According to DFT (PBEsol), filled skutterudite Fe$_{4}$CeP$_{12}$ has an a-axis length of 7.704 Å. When Fe4CeP12 (Im-3) is measured, a = 7.792 Å (filled skutterudite, X-ray diffraction).